At the r2SCAN level, Ag2Ga2Sn in C2/m shows an elastic modulus c11 of 127 GPa, an elastic modulus c12 of 55.5 GPa, an elastic modulus c13 of 65.5 GPa, an elastic modulus c22 of 80.9 GPa, an elastic modulus c23 of 53.2 GPa and an elastic modulus c33 of 70.7 GPa.

According to r2SCAN, MoNi6Cu in P4/mmm, tetragonal has an elastic modulus c11 of 312 GPa, an elastic modulus c12 of 185 GPa, an elastic modulus c13 of 192 GPa, an elastic modulus c33 of 300 GPa, an elastic modulus c44 of 143 GPa and an elastic modulus c66 of 124 GPa.

According to r2SCAN, DyPtF7 in P2_1/c, monoclinic has an elastic modulus c11 of 106 GPa, an elastic modulus c12 of 30.9 GPa, an elastic modulus c13 of 51.7 GPa, an elastic modulus c22 of 72.6 GPa, an elastic modulus c23 of 49.4 GPa and an elastic modulus c33 of 109 GPa.

According to r2SCAN+rVV10, SnTa2Te4 in P2_1/c, monoclinic has an elastic modulus c44 of 12.3 GPa, an elastic modulus c55 of 5.9 GPa, an elastic modulus c66 of 56.4 GPa, an elastic modulus c15 of -1.6 GPa, an elastic modulus c25 of 2.6 GPa and an elastic modulus c35 of 0.0 GPa.